First-principles data

Q: What does r2SCAN and r2SCAN+rVV10 give for ZnAl2Te3Se (space group P1) (remark: signs depend on the cell's orientation)?
A: The EO coefficient r22 is -0.41 pm/V, the EO coefficient r42 is -0.34 pm/V, the EO coefficient r32 is -0.32 pm/V, the EO coefficient r13 is 0.24 pm/V, the EO coefficient r33 is -0.23 pm/V and the EO coefficient r11 is -0.23 pm/V.

Task: estimate the r2SCAN and r2SCAN+rVV10 result for Ag2CdSiTe2Se2 (space group C2) (remark: signs depend on the cell's orientation).
Answer: EO coefficient r43 5.28 pm/V, EO coefficient r32 5.03 pm/V, EO coefficient r22 3.52 pm/V, EO coefficient r41 3.17 pm/V, EO coefficient r52 3.01 pm/V and EO coefficient r63 2.57 pm/V

Q: What does r2SCAN and r2SCAN+rVV10 give for Cu2Ga2Te3S (space group C2) (remark: signs depend on the cell's orientation)?
A: The EO coefficient r43 is -3.86 pm/V, the EO coefficient r63 is -3.69 pm/V, the EO coefficient r32 is -3.60 pm/V, the EO coefficient r41 is -3.49 pm/V, the EO coefficient r52 is -3.39 pm/V and the EO coefficient r12 is 3.14 pm/V.

Task: estimate the r2SCAN and r2SCAN+rVV10 result for CdC<sub>2</sub>H<sub>3</sub>PO<sub>3</sub>·H<sub>2</sub>O (space group No. 31) (remark: signs depend on the cell's orientation).
Answer: EO coefficient r33 1.79 pm/V, EO coefficient r23 -0.83 pm/V, EO coefficient r13 0.81 pm/V, EO coefficient r51 0.13 pm/V and EO coefficient r42 0.04 pm/V

Q: What does r²SCAN give for Cu<sub>2</sub>MgSiSeS<sub>3</sub> (space group No. 8) (remark: signs depend on the cell's orientation)?
A: The EO coefficient r42 is 0.80 pm/V, the EO coefficient r51 is -0.65 pm/V, the EO coefficient r33 is -0.22 pm/V, the EO coefficient r13 is -0.19 pm/V, the EO coefficient r53 is -0.18 pm/V and the EO coefficient r23 is 0.18 pm/V.

Q: What does r²SCAN give for Al<sub>17</sub>O<sub>21</sub>N<sub>3</sub> (space group No. 1) (remark: signs depend on the cell's orientation)?
A: The EO coefficient r33 is 0.02 pm/V, the EO coefficient r51 is -0.02 pm/V, the EO coefficient r61 is 0.02 pm/V, the EO coefficient r42 is -0.02 pm/V, the EO coefficient r23 is 0.02 pm/V and the EO coefficient r13 is -0.01 pm/V.

Task: estimate the r²SCAN result for SrGaPO (space group No. 186) (remark: signs depend on the cell's orientation).
Answer: EO coefficient r33 2.12 pm/V, EO coefficient r51 0.72 pm/V and EO coefficient r13 0.70 pm/V

Q: What does r²SCAN give for Tl<sub>3</sub>AsO<sub>4</sub> (thallium(I) arsenate) (space group No. 173) (remark: signs depend on the cell's orientation)?
A: The EO coefficient r33 is 8.50 pm/V, the EO coefficient r51 is -1.52 pm/V, the EO coefficient r41 is -0.30 pm/V and the EO coefficient r13 is -0.23 pm/V.

Q: What does r²SCAN give for Ag<sub>3</sub>P<sub>11</sub> (space group No. 8) (remark: signs depend on the cell's orientation)?
A: The EO coefficient r51 is 0.34 pm/V, the EO coefficient r13 is 0.09 pm/V, the EO coefficient r31 is 0.06 pm/V and the EO coefficient r53 is 0.06 pm/V.

Task: estimate the r2SCAN and r2SCAN+rVV10 result for Ag<sub>2</sub>TeSe<sub>2</sub>S (space group No. 9) (remark: signs depend on the cell's orientation).
Answer: EO coefficient r33 -19.1 pm/V, EO coefficient r31 12.6 pm/V, EO coefficient r23 -9.41 pm/V, EO coefficient r13 -9.40 pm/V, EO coefficient r53 7.81 pm/V and EO coefficient r42 -7.24 pm/V

Task: estimate the r2SCAN and r2SCAN+rVV10 result for InSe3 (space group P1) (remark: signs depend on the cell's orientation).
Answer: EO coefficient r11 5.25 pm/V, EO coefficient r22 -4.04 pm/V, EO coefficient r21 -3.93 pm/V, EO coefficient r42 3.81 pm/V, EO coefficient r32 -3.68 pm/V and EO coefficient r23 3.46 pm/V

Task: estimate the r²SCAN result for MgHfO<sub>3</sub> (magnesium hafnate) (space group No. 161) (remark: signs depend on the cell's orientation).
Answer: EO coefficient r33 6.99 pm/V, EO coefficient r22 -1.54 pm/V, EO coefficient r51 0.73 pm/V and EO coefficient r13 -0.72 pm/V